Simulation summary

- PtSnTa2Se8 (space group P3m1, no. 156): HSEsol density of states within about 0.4 eV of the Fermi energy 0.249 states/eV per atom